Simulation summary

* CoNi3Cu4 (space group Cmm2, #35): hybrid DFT (HSE06) (remark: doubtful: the cell isn't fully relaxed) net magnetic moment μ 0.65 μB per atom